DFT results

crystal, method, volume [Å³ per atom]
Janus SSeSn, optB88-vdW, 25.5